Simulation summary

1. Fe3Pt3Cu2 intermetallic (#71): DFT (r2SCAN) iron 3d occupation number per atom 6.5, occupied Fe 3d band centre relative to EF -3.38 eV, platinum 5d occupation number per atom 9.1, occupied Pt 5d band centre relative to EF -3.79 eV, copper 3d occupation number per atom 9.7, occupied Cu 3d band centre relative to EF -2.90 eV
2. scandium titanium carbide (ScTiC2) (#194): DFT (r2SCAN) volume-normalized absorption cross section of a small nanosphere in water (400–700 nm) 15 μm²/μm³, volume-normalized absorption cross section of a small nanosphere in water (700–1350 nm) 8.4 μm²/μm³
3. hafnium telluride (Hf2Te3) (#148): r2SCAN+rVV10 hafnium 5d occupation number per atom 3.1, occupied Hf 5d band centre relative to EF -3.21 eV, tellurium 5s occupation number per atom 1.7, occupied Te 5s band centre relative to EF -12.25 eV, tellurium 5p occupation number per atom 4.4, occupied Te 5p band centre relative to EF -3.91 eV
4. Pt3Te2 (C2/c): DFT (r2SCAN) distance between the nearest platinum and tellurium atoms 2.63 angstrom
5. Ca3PtAu2 intermetallic (#65): DFT (r2SCAN) width of the energy range where the principal components of Re ε differ in sign 0.00 eV, absorptive part ε2 of the interband dielectric function averaged from 800 to 2500 nm 6.3
6. GeTe3Y4 (#139): r2SCAN+rVV10 density of states at the Fermi energy 0.37 per eV per atom
7. silver selenide (Ag2Se) (#63): hybrid DFT (HSE06) calculated Eg (direct) 1.41 eV, calculated band gap including spin-orbit coupling 1.38 eV [experiment: Ag2Se (phase not stated): band gap 0.15 eV (298 K, direct); Ag2Se (β, orthorhombic, P212121): band gap 0.15 eV (bulk)]
8. TlSrPuCl6 (P-31c): r2SCAN+rVV10 size of the spin moment per plutonium atom with spin-orbit interaction included 4.55 μB, net spin magnetic moment including spin–orbit interaction 4.86 μB per formula unit
9. barium bismuth zinc fluoride (BaBiZnF7) (#14): r2SCAN shifted to the HSE06 gap with spin–orbit coupling long-wavelength refractive index 1.66, clamped-ion dielectric permittivity ε(∞) 2.75, index of refraction at 589 nm 1.68, long-wavelength birefringence 0.027, birefringence at 589 nm 0.029, Abbe number 44
10. MgO12P4V (#15): r2SCAN+U total magnetic moment per atom 0.17 Bohr magnetons per atom
11. NaSc2PaS6 (R3): DFT (r2SCAN) energy separation between the two highest valence bands 0.00 eV
12. lithium nickel neptunium oxide (Li2NiNpO6) (#1): r2SCAN+U calculated energy band gap 0.60 eV